First-principles data

Cd3SSeTe (Cm) by GGA-PBEsol => lattice constant a 14.39 Å, lattice constant b 4.343 Å, lattice constant c 6.115 Å, density 5.526 g/cm³, mean distance to the nearest neighbour 2.595 Å, β of the conventional cell 115.1 °
ScInAl2O6 (R3) by r²SCAN => hole mass (harmonic mean over directions) 2.014 m_e, shear modulus (Hill average) 108.2 GPa, Young's modulus (Hill average) 273.5 GPa, highest zone-centre vibration of the computed cell 707.1 cm⁻¹, energy of mixing from ScAlO3 and InAlO3 in the R3c structure 4.056 meV/atom, Poisson's ratio (Hill average) 0.264
(11-20) RbSrCO3F surface (P-6m2), 5.3 Å film by r²SCAN+D3(BJ) => computed smallest direct gap 4.229 eV
Al5BP6 (P31m) by vdW-DF2 => volume 20.3 Å³ per atom
(10-10) NiAs-type NiBi surface, 14.2 Å film by GGA-PBE (remark: doubtful: the k-mesh, or the interpolation on it, may be too coarse) => density of states within about 0.2 eV of the Fermi level 0.723 states/eV per atom
Zn2SiO4 (I-42d), H_{i}×, 28-atom cell by WC => computed widest gap near the Fermi level 2.782 eV, computed gap between filled and empty levels 0.000 eV [expt.: undoped Zn2SiO4 (willemite, R-3): band gap 5.4 eV]
Si4SnGe3 (P-43m) by GFN1-xTB (tight binding) => volume 24.0 Å³ per atom
B2NP (R3m), neutral H interstitial, 28-atom cell, from the pure elements by GGA-PBE (remark: doubtful: it includes the strain energy of another functional's geometry) => defect formation energy 1.23 eV